First-principles data

We ran LDA + Kubo-Greenwood on PBEsol geometries on B atoms randomly occupying interstitial sites in AlRu [Pm-3m] (6.1 defects per 100 lattice sites, static lattice, directionally averaged) (remark: not checked against measurements) and found that its residual resistivity is 18.8 μΩ cm and its residual resistivity per defect concentration is 3.1 μΩ cm per % of sites.